Computed values

BEEF-vdW on rescaled rev-vdW-DF2 geometries predicts that Al in place of one Ir atom 0.8 Å below the Si-terminated IrSi(011) surface (axes b < a < c) (remark: the same calculation in rev-vdW-DF2 missed its lab check on pure metals; reference state: a whole plane shifted sideways, so it may depend on the slab's size) has a ΔE_seg (this site minus the equivalent site at 3.5 Å depth) of -0.21 eV. r2SCAN gives Al-site S at the commensurate RuAl(110)/TiN(111) heterointerface, N-terminated on the TiN side (solute on an Al site 0.8 Å from the interface, one per 1.64 nm², 13:21 cell match, 11.3° rotation, TiN strain 1.7% and -1.2%) (remark: not checked against measurements; an idealized interface, with no sites tried inside the TiN) an E_seg vs. substitutional solute in bulk RuAl (E_seg < 0: segregation favored) of -0.06 eV. PBEsol + dilute-defect thermodynamics with r²SCAN vibrations gives Al on the Zr site in hexagonal intermetallic Zr₄Al₃ [P6/mmm] (Wyckoff multiplicity 2, site symmetry -6m2) (remark: not checked against measurements) a log10 c_eq (per lattice site) at 400 °C, stoichiometric composition of -9.7, a log10 c_eq (per lattice site) at 400 °C, Al-rich by 0.2 at.% of -2.8 and a log10 c_eq (per lattice site) at 400 °C, Zr-rich by 0.2 at.% of -16.6. HSE06 predicts that C at an interstitial site in monoclinic HfO₂ [P2₁/c] (charge +1, spin 1/2, about C1 symmetry, nucleus: Hf with 7 O at 2.03 to 2.22 Å, 3.0 Å from the atom with the most spin) (remark: the isotropic part lacks core polarization) has a ¹⁷⁷Hf principal hyperfine coupling constant (smallest in magnitude) of 31.4 MHz, a ¹⁷⁷Hf principal hyperfine coupling constant (middle by magnitude) of 31.9 MHz and a ¹⁷⁷Hf HFC principal value A_ii (greatest in magnitude) of 37.8 MHz. PBE0-D3(BJ)//ωB97X-D3(BJ) gives the gas-phase dissociation Sn(OH)(Me-amd) → Sn(OH) + Me-amd (Me-amd: N,N'-dimethylacetamidinato) (remark: not checked against measurements) a bond cleavage energy at 0 K of 3.40 eV. r²SCAN-D4/SMD//B3LYP-D4 gives the aqueous oxidation of the Ge-Ge bond of GeH3-GeH3 (a cluster model of germanium) by peracetic acid (3 further explicit waters, etchant at 1 mol/L, one-step oxidation) (remark: this method missed its lab check; B3LYP-D4 and ωB97M-V disagree, so the saddle may be misplaced; ωB97M-V's barriers for Ge and SiGe are far above those from measured etch rates) an overall free-energy barrier ΔG‡ (25 °C, largest climb from the reactants or any earlier minimum) of 96.2 kJ mol⁻¹ and a per-bond log10 TST rate (rate in s⁻¹) for 1 M etchant at T = 25 °C of -4.1. transition-state theory on ωB97M-V//r²SCAN+rVV10 gives bis(cyclopentadienyl)dimethylhafnium adsorbed on OH/NH-covered β-Si₃N₄(0001), with 6.0 OH nm⁻² and 6.0 NH nm⁻² (1.50 nm² slab cell, gas phase at 10 Pa) (remark: not checked against measurements; the slab has a lower form) a log₁₀ of the equilibrium fractional surface coverage of the undissociated molecule at 250 °C, reactions excluded of -7.2. rev-vdW-DF2//r²SCAN+rVV10 predicts that the reaction Mo(NMe2)4 → C8H23MoN4* + H* (by C-H scission; Mo(NMe2)4 = tetrakis(dimethylamido)molybdenum) at a full inhibitor layer of aniline (bound by aniline → C6H6N* + ½ H2; 2.6 per nm²) on clean molybdenum (110) surface (surface cell area 1.54 nm²) (remark: not checked against measurements; an unconfirmed saddle; the inhibitors move aside, over an unknown barrier) has a ΔE_TS (vs. separated reactants) of 1.30 eV, an activation energy from the adsorbed state of 1.96 eV and an inhibitor-induced shift in transition-state energy (inhibited minus uninhibited surface, each at its best site) of 4.84 eV. r2SCAN predicts that a Zn atom (neighbours O at 1.93, 1.97 and 2.03 Å; nearest metal Zn at 2.89 Å; 1.68 Å from the defect) with the most spin in its sphere at an O vacancy (charge +1; the missing O was bonded to 1 In and 3 Zn; nearest metals Zn at 1.7 Å, Zn at 1.9 Å, In at 2.1 Å, Zn at 2.5 Å and Ga at 3.6 Å) in amorphous In-Ga-Zn oxide (In:Ga:Zn = 1:1:4) (remark: a learned potential made the glass; it may ionize in a larger cell; this form is never the stable one in HSE06) has a N_s↑ − N_s↓ in the atom's PAW sphere of 0.051 electrons, an on-site p spin magnetisation within the PAW radius of 0.042 electrons and a d component of the site-projected spin magnetisation (PAW sphere) of 0.010 electrons. PBEsol on HSE06 geometries gives a missing Hf atom in monoclinic ordered Hf₀.₅Zr₀.₅O₂ [Pc] (polar orthorhombic phase, Hf and Zr in alternate (001) planes, charge -3, spin 1/2, about C1 symmetry, nucleus: Hf with 7 O at 2.04 to 2.26 Å, 3.21 Å from the atom with the most spin) (remark: this charge is never the stable one) a spin-up minus spin-down electron count in the atom's Voronoi cell of -0.003 electrons. r²SCAN+rVV10 predicts that polar orthorhombic (Pca21) HfO₂ with Si on 3.12% of the cation sites (zero external stress, one Hf₃₁SiO₆₄ SQS supercell, one domain, index 1 for the long axis and 3 for the polar axis, pointing along P relative to fluorite) (remark: not checked against measurements) has a stiffness coefficient C11 of 354 GPa, a stiffness coefficient C22 of 389 GPa, a stiffness coefficient C33 of 401 GPa, a stiffness coefficient C23 of 130 GPa, a stiffness coefficient C13 of 104 GPa and a stiffness coefficient C12 of 127 GPa. r2SCAN predicts that boron on the carbon sublattice at the C core of a basal 30° Shockley partial in hexagonal SiC [P6₃mc] (4H polytype, Burgers vector 1/3⟨1-100⟩, line along ⟨11-20⟩, glide plane (0001), core structure: glide set, with its core atoms paired along the line, one defect per 12.3 Å of line) (remark: this method missed its lab check in Si) has an E_b to the dislocation (E_b > 0 attractive), E_F − E_VBM = 0.44 eV of 1.37 eV and an E_b to the dislocation (E_b > 0 attractive), E_F − E_VBM = 1.85 eV of 0.89 eV. PBEsol ΔSCF on r²SCAN+rVV10 geometries gives a surface Ru atom (bonded to H and 9 Ru, and to C of the adsorbate; level with the adsorbate-free surface's top heavy atom; one of 5 alike) beside intact adsorbed (2,4-dimethylpentadienyl)(ethylcyclopentadienyl)ruthenium on adsorbate-free Ru(0001) (coverage = 0.99/nm2) (remark: its lab check passed, but had no case like this; partly dissociated, with a bond stretched by over 18%) a Ru 3d5/2 BE (vs. E_F, one-point calibration to experiment) of 279.78 eV and an E_B(Ru 3d5/2) − E_B(substrate Ru 3d5/2) of -0.21 eV. r²SCAN+rVV10 predicts that tetragonal (P42/nmc) Hf0.5Zr0.5O2 with Ca on 6.25% of the cation sites and W on 6.25% of the cation sites (stress-free, one quasi-random Hf14Zr14Ca2W2O64 cell) (remark: the tetragonal cell is distorted, and is tetragonal only on average) has an average AIM (Bader) charge of Ca of 1.60 e, an average AIM (Bader) charge of Hf of 2.74 e, an average AIM (Bader) charge of Zr of 2.70 e, an average AIM (Bader) charge of W of 3.13 e and an average AIM (Bader) charge of O of -1.34 e. LC-ωPBE-D3(BJ)/SMD//B3LYP-D4 gives the aqueous cleavage of the Ge-O bond of GeH(GeH3)2-OH (a cluster model of germanium) by HCl (3 further explicit waters, etchant at 1 mol/L, its parts already together, associative path) (remark: this method missed its lab check) an overall free-energy barrier ΔG‡ (25 °C, largest climb from the reactants or any earlier minimum) of 18.9 kJ mol⁻¹ and a log10 of the per-bond transition state theory rate in s⁻¹ at 25 °C with 1 M preformed etchant complex of 9.5. r²SCAN on r²SCAN+rVV10 geometries gives the reaction Ta-O + NH3 → Ta-NH2 + H-O of one molecule with one Ta-O bond in amorphous Ta₂O₅ network (single reaction site picked for a low TS: breaking bond 2.04 Å, first shell of attacked Ta 6 O, first shell of leaving O 2 Ta, angle at leaving atom 110°) (remark: not checked against measurements; a learned potential made the glass; other bonds change too; the search is unsure in glasses with a metal) a relative energy ΔE of the reactant complex (free gas + empty glass = 0) of -0.18 eV. r²SCAN+rVV10 gives the reaction SiH3CH3(g) → SiH3* + CH3* (dissociative adsorption) at the two atoms of one dimer (bare Si and bare Si) on otherwise H-terminated Si(001)-(2×1) (2.36 nm² supercell) a zero-point vibrational energy (ZPVE) correction to the barrier height, measured from the adsorbed state of -0.03 eV, a zero-point vibrational energy (ZPVE) correction to the TS energy, relative to the separated reactants of -0.01 eV, a zero-point vibrational contribution to ΔE_ads in the pre-reaction state of 0.03 eV and a ZPE contribution to the overall reaction energy, from the separated reactants to the product of 0.03 eV. HSE06 ΔSCF on r²SCAN geometries predicts that an In atom (with a share of the trapped electrons; neighbours O at 2.18, 2.19, 2.23 and 2.56 Å; nearest metal In at 2.95 Å; 1.73 Å from the defect) at an O vacancy holding one H (charge -1; as H on metal; the missing O was bonded to 2 In and 1 Ga; nearest metals In at 1.7 Å, In at 1.8 Å, In at 2.1 Å, In at 3.0 Å and In at 3.6 Å) in amorphous In-Ga-Zn oxide (In:Ga:Zn = 4:1:1) (remark: not checked against measurements; a learned potential made the glass; it may ionize in a larger cell; metals trap two of the electrons, and in HSE06 such forms are almost never as stable as charge +1; without the cell's charged background, about 0.2 eV higher per unit of positive charge) has an In 3d binding energy relative to the average for indium in the defect-free film of -0.32 eV. ωB97M-V//ωB97X-D3(BJ) predicts that the gas-phase dissociation GeMe3(OMe)⁺ → GeMe2(OMe)⁺ + CH3 (remark: not checked against measurements) has an energy change on dissociation at 0 K of 0.83 eV. scalar-relativistic PBE0 gives the Re + Pt system (two neutral atoms in free space) (state: lowest found, energy reference: free atoms) (remark: not checked against measurements; lacks spin-orbit coupling, which matters here) an energy relative to the separated atoms at R = 1.1 Å of 185.2 eV, an energy relative to the separated atoms at R = 1.2 Å of 113.3 eV, an energy relative to the separated atoms at R = 1.3 Å of 69.03 eV, an energy relative to the separated atoms at R = 1.4 Å of 41.45 eV, an energy relative to the separated atoms at R = 1.5 Å of 24.29 eV and an energy relative to the separated atoms at R = 1.6 Å of 13.67 eV. PBE0-D3(BJ)//ωB97X-D3(BJ) predicts that gaseous OsH (name: osmium monohydride) (remark: not checked against measurements) has a vertical IE of 8.11 eV, an adiabatic ionisation energy of 8.11 eV and a vertical electron affinity of 0.90 eV. r²SCAN with a full core hole gives an O atom (neighbours Ga at 1.85 Å (which has 4 O), Zn at 1.95 Å (4 O), In at 2.09 Å (4 O); 3.35 Å from the defect) at an O vacancy (charge 0; the missing O was bonded to 1 In, 2 Ga and 1 Zn; nearest metals Ga at 1.6 Å, In at 1.6 Å, Zn at 1.9 Å, Ga at 3.2 Å and Ga at 3.2 Å) in amorphous In-Ga-Zn oxide (In:Ga:Zn = 1:2:1) (1 eV broadening, energy scale calibrated to ZnO's measured peak) (remark: not checked against measurements; a learned potential made the glass; includes a lasting rearrangement of the glass) a height of the only peak in the O K-edge absorption cross-section of 1.18 Mb. r²SCAN+rVV10 predicts that a coherent, periodic (001) multilayer of perovskite-phase SrTiO₃ and LaAlO₃ (alternating 1 and 1 cation layers, zero stress, space group P4bm, pseudocubic axes with a ≤ b) (remark: not checked against measurements) has a lattice constant a of 3.825 Å, a lattice parameter b of 3.825 Å, a unit cell parameter c of 3.866 Å, a V/Z of 56.55 Å^3 and an average cation–anion–cation bond angle between linked octahedra of 170.9 deg. PBEsol on r²SCAN geometries predicts that solute In atoms in cubic intermetallic Al₃Sc [Pm3̄m] (element-rich limits at μ_i = μ_i(pure element) or where a vacancy formation energy reaches zero, other compounds neglected) (remark: the same calculation in r2SCAN missed its lab check) has a Q (V_Al mechanism, equilibrium, Al-rich, from the most stable site) of 2.46 eV and a Q (V_Al mechanism, equilibrium, Sc-rich, from the most stable site) of 1.83 eV.